According to PBEsol, the band of the Si-O stretch of OH bonded to Si (mixed with the motion of the slab's own bonds; 4 modes per cell) at the reacting site before the step O-H* + SiH3(NiPr2) → O-SiH3* + HNiPr2 on amorphous SiO2 with 4.1 OH per nm² (1.5 nm² cell) (remark: one small patch, and a learned potential made the glass) has an average length of the bonds undergoing the stretching vibration of 1.628 Å.